- Ni₂AuSn₄ (R3̄m): RPBE + Boltzmann transport (remark: the same calculation in r2SCAN missed its lab check) λ_a at 295 K, electron mean free path from (ρλ)_a/ρ_ph,a 10.1 nm, electron mean free path λ along c at 295 K, from the ρλ product and the phonon-limited resistivity 9.32 nm, current-weighted average electronic mean free path in the a direction at 295 K 10.9 nm, current-weighted electron mean free path along the c axis at 295 K 10.7 nm